Computed values

Calculations on a free-standing (111) film of 5 cation layers cut from rhombohedral (R3) HfO2 (indexed on a 5.1 × 5.1 × 5.1 Å cell, with 4 H2O taken up on each face per 44 Å² cell, faces named by its polarization as cut) with PBEsol on r2SCAN+rVV10 geometries (remark: not checked against measurements; the film left that phase as it relaxed, and what it became depends on the search; some molecules are loosely bound and turn easily; sensitive to the arrangement of H) yield a vacuum level at the polarization's positive face minus that at its negative face of 1.44 eV. Calculations on a substrate-free Hf0.5Zr0.5O2 film with a thickness of 8 cation layers, cut parallel to the (101) plane of the polar Pca21 crystal (polarization along the c axis, alternating Hf/Zr layers, per 37 Å² surface cell: 1 adsorbed H2O per side, 1 H⁺ moved from the positive to the negative side) with LDA on r2SCAN+rVV10 geometries (remark: not checked against measurements; sensitive to the arrangement of H) yield a vacuum level at the polarization's positive face minus that at its negative face of -0.24 eV. With r2SCAN+rVV10, we obtain for a substrate-free ZrO2 film with a thickness of 8 cation layers, cut parallel to the (011) plane of the polar Pca21 crystal (c as the polar axis, uptake of 3 NH3 per surface in a 38 Å² cell) (remark: not checked against measurements; it may have no barrier to the lower form; some molecules are loosely bound and turn easily; sensitive to the arrangement of H; only metastable) a vacuum level at the polarization's positive face minus that at its negative face of -0.83 eV.